First-principles data

rock-salt rubidium bromide (space group Fm-3m, #225) by PBE+D3 → isotropic shear modulus 6.80 GPa, isotropic Young's modulus 17.5 GPa, isotropic Poisson's ratio 0.290, elastic constant C11 34.8 GPa, elastic constant C12 3.4 GPa, elastic constant C13 3.4 GPa; vs observed: shear modulus = 6.5 GPa (298 K, Hill average of single-crystal elastic constants, ultrasonic), Young's modulus = 16.71 GPa (NaCl structure, polycrystal, 298 K, Voigt-Reuss-Hill average of single-crystal constants, from single-crystal elastic constants), Poisson's ratio = 0.29 (polycrystal, 298 K), C11 = 31.7 GPa (single crystal, 298 K, adiabatic), C12 = 4.95 GPa (NaCl structure, single crystal, 298 K, adiabatic, ultrasonic)
Cd2SiO4 (space group Fddd) by revPBE+D3 → isotropic shear modulus 40.6 GPa, isotropic Young's modulus 109 GPa, isotropic Poisson's ratio 0.343, elastic constant C11 176 GPa, elastic constant C12 61.0 GPa, elastic constant C13 124 GPa
Nb (space group Im-3m) by revPBE → isotropic shear modulus 27.5 GPa, isotropic Young's modulus 78.2 GPa, isotropic Poisson's ratio 0.422, elastic constant C11 238 GPa, elastic constant C12 130 GPa, elastic constant C13 130 GPa; vs observed: shear modulus = 37.5 GPa (bcc, polycrystal, 298 K), Young's modulus = 105 GPa (293 K, isotropic aggregate), Poisson's ratio = 0.397 (293 K, isotropic aggregate), C11 = 246 GPa (single crystal, 298 K, adiabatic), C12 = 134.5 GPa (bcc)
orthorhombic indium vanadate (InVO4) (space group Cmcm, #63) by HSE06+D3 → isotropic shear modulus 47.2 GPa, isotropic Young's modulus 121 GPa, isotropic Poisson's ratio 0.280, elastic constant C11 227 GPa, elastic constant C12 72.4 GPa, elastic constant C13 82.3 GPa
orthorhombic samarium orthoaluminate (SmAlO3) (space group Pnma, #62) by MS2 → isotropic shear modulus 122 GPa, isotropic Young's modulus 304 GPa, isotropic Poisson's ratio 0.245, elastic constant C11 315 GPa, elastic constant C12 108 GPa, elastic constant C13 118 GPa; vs observed: shear modulus = 123 GPa (perovskite, isotropic aggregate value)
rock-salt BaS (space group Fm-3m) by DFT (PBEsol) → isotropic shear modulus 26.0 GPa, isotropic Young's modulus 65.7 GPa, isotropic Poisson's ratio 0.265, elastic constant C11 104 GPa, elastic constant C12 17.7 GPa, elastic constant C13 17.7 GPa
natalyite (NaVSi2O6) by r2SCAN+U → isotropic shear modulus 75.2 GPa, isotropic Young's modulus 188 GPa, isotropic Poisson's ratio 0.251, elastic constant C11 228 GPa, elastic constant C12 93.1 GPa, elastic constant C13 54.8 GPa
ilmenite ferrous titanate by rev-vdW-DF2 → isotropic shear modulus 56.1 GPa, isotropic Young's modulus 153 GPa, isotropic Poisson's ratio 0.366, elastic constant C11 317 GPa, elastic constant C12 166 GPa, elastic constant C13 130 GPa